{"formula": "BaTi3O6", "sg": "#123", "case": "pressure: 12 GPa", "xc": "PBEsol", "remark": "doubtful: the run may have ended in a false, metastable or unconverged electronic or spin state", "density of states within about 0.2 eV of the Fermi energy [states/eV per atom]": 0.515, "spin polarization near EF [%]": 70.79}